Simulation summary

[r2SCAN] Fe3SnGe in R-3m (remark: doubtful): formation energy = 0.01 eV/atom
[HSE06] KLi2Sb in Pmmn: formation energy = -0.66 eV/atom
[HSE06] NaLi2LaP2 in P-3m1: formation energy = -1.06 eV/atom
[rVV10] Ag2HfCl6 in P-31m: formation energy = -1.38 eV/atom
[r2SCAN-L] Co5Pd3 in I4/mmm (remark: doubtful: it includes the strain energy of another functional's geometry): formation energy = 0.11 eV/atom
[rev-vdW-DF2] Sc2SnGeSb2Te8 in Pm: formation energy = -0.53 eV/atom
[r2SCAN+D3(BJ)-ATM] ordered Mg2In2.5Ga0.5 in P-1: formation energy = -0.09 eV/atom
[PET-OMAD-S (machine-learned potential)] Ta2W4Ga5B3 in C2: formation energy = 0.13 eV/atom
[PET-OMAD-S+D3(BJ) (machine-learned potential)] 1T-HfS2: formation energy = -1.72 eV/atom
[r2SCAN+rVV10] In7P6As in R3m: formation energy = -0.35 eV/atom
[PET-OMAD-S (machine-learned potential)] Mg2La8Ag4ZnCu in P2/m: formation energy = -0.27 eV/atom
[r2SCAN] HfPtSi in P21/m: formation energy = -1.15 eV/atom